Simulation summary

When SrRh4Ga6 [No. 187] is calculated with r2SCAN meta-GGA, the real part ε1 of the complex permittivity for 633 nm light is -8.8 and the imaginary relative permittivity (2nk) at 633 nm is 19.
We ran r2SCAN meta-GGA on Pd4Cu3Au2 [No. 12] and found that its real part ε1 of the complex permittivity for 633 nm light is -8.6 and its imaginary relative permittivity (2nk) at 633 nm is 17.
When Mg2ZnIn [No. 47] is calculated with r2SCAN meta-GGA, the real part ε1 of the complex permittivity for 633 nm light is -20 and the imaginary relative permittivity (2nk) at 633 nm is 27.
We ran r2SCAN meta-GGA on Sr2AgAu7 [No. 115] and found that its real part ε1 of the complex permittivity for 633 nm light is -4.9 and its imaginary relative permittivity (2nk) at 633 nm is 9.7.
When La2RhIrGa [P4/nmm] is calculated with r2SCAN meta-GGA, the real part ε1 of the complex permittivity for 633 nm light is 0.72 and the imaginary relative permittivity (2nk) at 633 nm is 24.
When Ta7Mo [Cmmm] is calculated with r2SCAN meta-GGA, the real part ε1 of the complex permittivity for 633 nm light is -1.6 and the imaginary relative permittivity (2nk) at 633 nm is 12.
When ZrTiRh [No. 74] is calculated with r2SCAN meta-GGA, the real part ε1 of the complex permittivity for 633 nm light is -0.09 and the imaginary relative permittivity (2nk) at 633 nm is 26.
When La4Au2In5 [No. 10] is calculated with r2SCAN meta-GGA, the real part ε1 of the complex permittivity for 633 nm light is -6.9 and the imaginary relative permittivity (2nk) at 633 nm is 18.